Calculated properties

We ran DFT-PBEsol on a vanadium substitutional on Cr in CrHfCN (Cm) (1 in 8) and found that its substitution energy E_sub is -1.00 eV.
When a neutral C interstitial in Fe3Co4 (I4/mmm) (35-atom cell) is calculated with DFT-r2SCAN, the max. displacement of host atoms is 0.334 Å.